We ran r2SCAN+rVV10 on trigonal BaN2Br2 [P-3m1] and found that its m_h* (ab plane) is 8.3 m_0 and its m_h* along c is 10 m_0.
We ran DFT (r2SCAN) on monoclinic TlGaP2S7 [C2] and found that its hole eff. mass (b direction) is 0.96 m_0, its hole eff. mass (6° from ab-plane normal) is 1.8 m_0 and its hole eff. mass (6° from a) is 3.0 m_0.
We ran r2SCAN+rVV10 on Ag4I2BrCl [I-42m] and found that its m_h* (ab plane) is 1.2 m_0 and its m_h* along c is 1.5 m_0.
We ran r2SCAN+rVV10 on triclinic C7H6CuIN4 [P-1] and found that its hole eff. mass (15° from a) is 2.7 m_0, its hole effective mass along a direction 16° from [11−1] is 5.6 m_0 and its hole effective mass along a direction 13° from [111] is 16 m_0.
When triclinic Sr3PaV2O9 [P1] is calculated with r2SCAN+U, the hole eff. mass (3° from a) is 1.2 m_0, the hole effective mass along a direction 3° from [01−1] is 9.4 m_0 and the hole effective mass along a direction 21° from [011] is 14 m_0.
When orthorhombic niobium dioxyfluoride (NbO2F) [Ima2] is calculated with DFT (r2SCAN), the m_h* along c is 1.9 m_0, the effective mass of holes in the a direction is 2.8 m_0 and the hole eff. mass (b direction) is 2.9 m_0.
When triclinic C14H9Cl2N3O3S [P-1] is calculated with r2SCAN+rVV10, the hole effective mass along a direction 20° from [110] is 31 m_0.
We ran r2SCAN+rVV10 on tetragonal Cs2RhBr4F2 [I4/mmm] and found that its m_h* (ab plane) is 0.87 m_0 and its m_h* along c is 44 m_0.
We ran r2SCAN+rVV10 on C9H8O2S [P21] and found that its hole eff. mass (b direction) is 2.1 m_0, its valence-band hole effective mass at an angle of 5° to c is 8.5 m_0 and its effective mass of holes at 5° to the bc-plane normal is 21 m_0.
When Ba2NiTe3O12 [R-3m] is calculated with r2SCAN+U, the m_h* (ab plane) is 3.9 m_0 and the m_h* along c is 2.7 m_0.
We ran r2SCAN+rVV10 on orthorhombic KLiUTe3 [Cmcm] and found that its effective mass of holes in the a direction is 1.1 m_0, its m_h* along c is 1.5 m_0 and its hole eff. mass (b direction) is 3.0 m_0.
We ran DFT (r2SCAN) on monoclinic Sc2Pt2SbAs [Pm] and found that its hole eff. mass (b direction) is 0.29 m_0, its hole eff. mass (17° from ab-plane normal) is 0.33 m_0 and its hole eff. mass (17° from a) is 0.37 m_0.
When monoclinic Sr3Th2PuAs6 [C2/m] is calculated with r2SCAN+rVV10, the hole eff. mass (b direction) is 0.70 m_0, the hole eff. mass (4° from a) is 1.1 m_0 and the hole eff. mass (4° from ab-plane normal) is 1.4 m_0.
When monoclinic C14H16CdN2O6S [C2/c] is calculated with r2SCAN+rVV10, the valence-band hole effective mass at an angle of 3° to c is 2.7 m_0, the effective mass of holes at 3° to the bc-plane normal is 8.1 m_0 and the hole eff. mass (b direction) is 9.0 m_0.
We ran DFT (r2SCAN) on monoclinic Sr3La2PuN6 [C2/m] and found that its hole effective mass along a direction 14° from [10−1] is 0.74 m_0, its hole effective mass along a direction 14° from [101] is 1.5 m_0 and its hole eff. mass (b direction) is 1.8 m_0.
When monoclinic silica (SiO2) [Cm] is calculated with DFT (r2SCAN), the hole eff. mass (b direction) is 28 m_0.
We ran r2SCAN+rVV10 on triclinic C14H17BrCl2N2S [P-1] and found that its valence-band hole effective mass at an angle of 11° to c is 11 m_0 and its hole eff. mass (11° from a) is 14 m_0.
We ran r2SCAN+rVV10 on monoclinic Cs3ScPu2Se6 [C2/m] and found that its hole eff. mass (b direction) is 0.35 m_0, its hole eff. mass (4° from a) is 0.91 m_0 and its hole eff. mass (4° from ab-plane normal) is 10 m_0.
We ran r2SCAN+rVV10 on monoclinic Tl2MgNpSe4 [P2/m] and found that its hole eff. mass (12° from ab-plane normal) is 0.27 m_0, its hole eff. mass (12° from a) is 1.4 m_0 and its hole eff. mass (b direction) is 2.1 m_0.
When CuVS2 [R3m] is calculated with DFT (r2SCAN), the m_h* (ab plane) is 3.1 m_0 and the m_h* along c is 3.5 m_0.
We ran DFT (r2SCAN) on rhombohedral Ca3SeO6 [R-3] and found that its m_h* (ab plane) is 3.9 m_0 and its m_h* along c is 5.8 m_0.
We ran DFT (r2SCAN) on CsSiBO4 [Pna21] and found that its effective mass of holes in the a direction is 2.1 m_0, its hole eff. mass (b direction) is 4.2 m_0 and its m_h* along c is 13 m_0.
We ran r2SCAN+rVV10 on monoclinic Cs2CeCl8 [C2/m] and found that its effective mass of holes at 14° to the bc-plane normal is 4.0 m_0, its hole eff. mass (b direction) is 14 m_0 and its valence-band hole effective mass at an angle of 14° to c is 18 m_0.
We ran DFT (r2SCAN) on monoclinic K2AuOH [P21/m] and found that its hole eff. mass (b direction) is 0.41 m_0 and its effective mass of holes in the a direction is 24 m_0.
We ran DFT (r2SCAN) on hexagonal MgCrN2 [P63/mmc] and found that its m_h* (ab plane) is 0.99 m_0 and its m_h* along c is 3.3 m_0.
We ran r2SCAN+U on monoclinic La3Cr4AmO12 [Pm] and found that its hole eff. mass (b direction) is 13 m_0 and its hole effective mass along a direction 9° from [10−1] is 32 m_0.
When tetragonal TbOI [P4/nmm] is calculated with r2SCAN+rVV10, the m_h* (ab plane) is 0.52 m_0 and the m_h* along c is 2.3 m_0.
We ran r2SCAN+rVV10 on trigonal RaSr2Sb2 [P-3m1] and found that its m_h* (ab plane) is 2.3 m_0 and its m_h* along c is 0.82 m_0.
We ran r2SCAN+U+rVV10 on monoclinic K2MnBr4Cl2 [C2/m] and found that its hole eff. mass (b direction) is 0.71 m_0, its m_h* along c is 0.86 m_0 and its m_h* normal to the bc plane is 34 m_0.
We ran r2SCAN+U on SrTi4O8 [P-1] and found that its effective mass of holes at 26° to the bc-plane normal is 2.9 m_0 and its hole mass m_h at 27° off the b-axis is 44 m_0.
When orthorhombic Y2ScSbO7 [Imma] is calculated with DFT (r2SCAN), the effective mass of holes in the a direction is 0.58 m_0, the hole eff. mass (b direction) is 2.0 m_0 and the m_h* along c is 4.6 m_0.
When Li2Fe(CO3)(PO4) [P-1] is calculated with r2SCAN+U, the hole effective mass along a direction 14° from [10−1] is 17 m_0 and the hole effective mass along a direction 15° from [101] is 30 m_0.